DFT results

Task: estimate the rev-vdW-DF2 result for ordered W0.5Mo0.5Te2 (P-6m2) (-2.25% (0001) biaxial strain, out-of-plane dimension fixed) (remark: without LO-TO splitting).
Answer: highest-frequency Γ mode without LO–TO splitting 286 cm^-1